Computed values

BaPbPI [Pmm2] by r²SCAN => E_form -0.83 eV atom⁻¹